Simulation summary

With rev-vdW-DF2, we obtain for Cu(CF3C(O)CC(CF3)O) adsorbed on Al/Cu-terminated η2-CuAl(001) (axes b < c < a) a Cu-O bond length within the adsorbate of 2.17 Å and a longest C-F bond length within the adsorbate of 1.36 Å.